PET-MAD-S 1.6 (machine-learned potential) gives ScAuGa (P63mc) (remark: without LO-TO splitting) a highest-frequency Γ mode without LO–TO splitting of 236 1/cm.